Simulation summary

According to PBE, a (100)-oriented tetragonal Al3 Li1 surface in I4/mmm, #139 (d_slab = 10.1 Å) has a calculated band gap of 0.0 eV.
According to MS2, a (111)-oriented slab of Na2 S1 (thickness ~11 Å, Ag replacing the outermost Na atoms) has a calculated band gap of 1.0 eV.
At the HSE06 level, a (100)-oriented orthorhombic Bi1 Ta1 Te4 surface in Pmn2_1, #31 (d_slab = 7.7 Å) shows a calculated band gap of 1.0 eV.
According to PW91, rhombohedral Nb1 W4 in R-3m, #166 has a calculated band gap of 0.0 eV.
According to PBE+D3(BJ), a two-dimensional (2D) nanosheet of tetragonal I1 O1 Y1 in P4/nmm, #129 (2 monolayers) has a calculated band gap of 3.5 eV.
According to GW (G₀W₀@PBE), tetragonal Br1 Cl2 Li3 in I4/mmm, #139 has a calculated band gap of 8.2 eV.
According to PBEsol+D3(BJ), a (11-20)-oriented rhombohedral Bi1 Sb1 surface in R3m, #160 (d_slab = 4.5 Å) has a calculated band gap of 0.0 eV.
At the r2SCAN+D4 level, monoclinic S5 Sb4 Se1 in Cm, #8 shows a calculated band gap of 0.3 eV.
At the PBE level, a (001)-oriented cubic Hf1 P1 surface in Fm-3m, #225 (d_slab = 15.7 Å) shows a calculated band gap of 0.0 eV.
At the PBE level, a two-dimensional (2D) nanosheet of monoclinic Bi1 Sb1 Se1 Te2 in P2_1/m, #11 (2 monolayers) shows a calculated band gap of 0.5 eV.
According to LDA, a (010)-oriented orthorhombic Al1 Ta1 surface in Cmmm, #65 (d_slab = 10.5 Å) has a calculated band gap of 0.0 eV. As measured, bulk Al1 Ta1 (phase not stated) has a band gap of 0 eV (metallic, no gap).
According to HSE06@PBE, MgCdSe2 in P3m1 has a calculated band gap of 2.1 eV.
At the HSE06@PBE level, a two-dimensional (2D) nanosheet of monoclinic Mo1 S1 Te3 W1 in Cm, #8 (number of layers: 1) shows a calculated band gap of 1.7 eV.
According to r2SCAN, a (001)-oriented MnP-type NiSi surface (d_slab = 8.5 Å) has a calculated band gap of 0.0 eV. As measured, bulk NiSi (Pnma) has a band gap of 0 eV (metallic, no gap).
According to HSEsol, the (111) surface of vacancy-ordered double perovskite Rb2PdCl6 in Fm-3m (22.8 Å film) has a calculated band gap of 2.4 eV.
According to revPBE, orthorhombic Al1 N3 Y2 in Immm, #71 has a calculated band gap of 0.7 eV.
At the r2SCAN level, monoclinic Al2 Ga1 In2 N6 Sc1 in Cm, #8 shows a calculated band gap of 2.1 eV.
According to PBEsol, a (10-10)-oriented trigonal C1 Cr2 surface in P-3m1, #164 (d_slab = 7.3 Å) (remark: doubtful) has a calculated band gap of 0.0 eV.
According to LDA, monoclinic Cd1 Hg5 S3 Se3 in Pm, #6 has a calculated band gap of 0.0 eV.
At the optB86b-vdW level, orthorhombic Si6 Ta1 W2 in Fmmm, #69 shows a calculated band gap of 0.0 eV.
According to HSE06, a (11-20)-oriented rhombohedral Al2 As1 Ga3 P4 surface in R3m, #160 (d_slab = 7.9 Å) has a calculated band gap of 2.0 eV.
At the HSE06@PBE level, a sheet of ZnCl2 in R-3m (1 layer) shows a calculated band gap of 6.1 eV.
At the GLLB-SC level, trigonal In2 S1 Se1 in P-3m1, #164 shows a calculated band gap of 1.3 eV.
At the LDA level, a two-dimensional (2D) nanosheet of CdI2-type MgI2 in P-3m1, #164 (3 monolayers) shows a calculated band gap of 3.7 eV.